Calculated properties

Formula, Space group, Case, Method, Result
Pb2HgS3(001) surface, C2/m, 12.0 Å thin film, DFT-HSE06, ionization potential (IP) 4.86 eV
Ta8Pt(001) surface, Fmmm, 20.5 Å thin film, PET-MAD-S 1.6 (machine-learned potential), surface energy 2.84 J m⁻²